DFT results

| Formula | System | Functional | Remark | Reaction threshold energy from thermochemistry at 0 K [eV] |
|---|---|---|---|---|
| the gas-phase dissociative electron attachment e⁻ + AlH2(CF3) → AlH2 + CF3⁻ | - | PBE0-D3(BJ)//ωB97X-D3(BJ) | not checked against measurements | 1.66 |
| the gas-phase dissociative electron attachment e⁻ + WCl5(NEtMe) → WCl5⁻ + NEtMe | - | B2GP-PLYP-D3(BJ)//ωB97X-D3(BJ) | not checked against measurements | -0.71 |
| dissociative electron attachment to gas-phase IrCl3 yielding IrCl2⁻ + Cl | - | CCSD(T)//ωB97X-D3(BJ) | not checked against measurements | -0.67 |
| gas-phase dissociative electron attachment e⁻ + SiBr(NMe2)2 → SiBr(NMe2) + NMe2⁻ | - | r²SCAN-D4//ωB97X-D3(BJ) | not checked against measurements | 1.58 |
| gas-phase EI fragmentation MoHCl + e⁻ → [MoH]⁺ + Cl + 2e⁻ | - | CCSD(T)//ωB97X-D3(BJ) | not checked against measurements | 11.50 |
| ion-pair production in the gas phase (e + Al(SiCl3)Cl2 → AlCl2⁺ + SiCl3⁻ + e) | - | r²SCAN-D4//ωB97X-D3(BJ) | not checked against measurements | 8.00 |
| the gas-phase dissociative ionization e⁻ + PH2Ph → PHPh + H⁺ + 2 e⁻ | - | r²SCAN-D4//ωB97X-D3(BJ) | not checked against measurements | 16.67 |
| gas-phase dissociative electron attachment e⁻ + Sn(NMe2)4 → Sn(NMe2)3 + NMe2⁻ | - | r²SCAN-D4//ωB97X-D3(BJ) | not checked against measurements | 1.47 |
| ion-pair production in the gas phase (e + SiF(NH2)3 → SiF(NH2)2⁺ + NH2⁻ + e) | - | CCSD(T)//ωB97X-D3(BJ) | not checked against measurements | 10.52 |
| the gas-phase dissociative ionization e⁻ + HfI4 → HfI3⁺ + I + 2 e⁻ | - | B2GP-PLYP-D3(BJ)//ωB97X-D3(BJ) | not checked against measurements | 11.06 |
| the gas-phase dissociative ionization e⁻ + Nb(SiH3)Cl4 → Nb(SiH3)Cl3⁺ + Cl + 2 e⁻ | - | r²SCAN-D4//ωB97X-D3(BJ) | not checked against measurements | 11.02 |
| F⁻ formation from gaseous BFI2 by electron-induced ion-pair dissociation, leaving BI2⁺ | - | ωB97M-V//ωB97X-D3(BJ) | not checked against measurements | 10.41 |
| gas-phase dissociative ionization e⁻ + triaz → (CH3)2CHNNNC(CH3)2 + H⁺ + 2 e⁻ | parent molecule: the neutral radical of the 1,3-diisopropyltriazenido ligand | ωB97M-V//ωB97X-D3(BJ) | not checked against measurements | 14.91 |
| gas-phase dissociative ionization e⁻ + HfCp(NMe2)2 → HfCp(NMe2) + NMe2⁺ + 2 e⁻ | - | PBE0-D3(BJ)//ωB97X-D3(BJ) | not checked against measurements; a ground state's spin is unsure; the ion is taken intact, though it has a lower isomer | 12.58 |
| gas-phase dissociative electron attachment e⁻ + InMe2(GeH3) → InMe(GeH3) + CH3⁻ | - | CCSD(T)//ωB97X-D3(BJ) | not checked against measurements | 2.62 |
| gas-phase dissociative electron attachment e⁻ + CuCp(OH) → CuCp⁻ + OH | - | B2GP-PLYP-D3(BJ)//ωB97X-D3(BJ) | not checked against measurements; the double hybrid and the other functionals disagree; a structure keeps a stray imaginary mode | 1.37 |
| fragmentation of a free CuO molecule into the Cu⁻ anion and atomic oxygen upon electron capture | - | ωB97M-V//ωB97X-D3(BJ) | not checked against measurements | 1.76 |
| SiFCl2 + Cl⁻ channel of DEA to gaseous SiFCl3 | - | PBE0-D3(BJ)//ωB97X-D3(BJ) | not checked against measurements | 1.16 |
| electron attachment to an isolated MoO2(OH) molecule with dissociation into neutral MoO2 and the OH⁻ anion | - | ωB97M-V//ωB97X-D3(BJ) | not checked against measurements | 3.15 |
| HfH3⁻ + SH channel of dissociative attachment to HfH3(SH) in the gas phase | - | r²SCAN-D4//ωB97X-D3(BJ) | not checked against measurements; a ground state's spin is unsure | 3.68 |
| gas-phase reaction e + ClF4 → ClF3 + F⁺ + 2e | - | ωB97M-V//ωB97X-D3(BJ) | not checked against measurements | 17.95 |
| gas-phase dissociative electron attachment e⁻ + pyrrole → C4H4N (SMILES C1=C[N]C=C1) + H⁻ | - | PBE0-D3(BJ)//ωB97X-D3(BJ) | not checked against measurements | 3.40 |
| the gas-phase dissociative ionization e⁻ + Rh(Me-amd)(CO) → Rh(Me-amd) + CO⁺ + 2 e⁻ | Me-amd: N,N'-dimethylacetamidinato | PBE0-D3(BJ)//ωB97X-D3(BJ) | not checked against measurements; a ground state's spin is unsure | 16.53 |
| the gas-phase dissociative electron attachment e⁻ + AuMe(PF3) → Au(PF3) + CH3⁻ | - | ωB97M-V//ωB97X-D3(BJ) | not checked against measurements | 3.27 |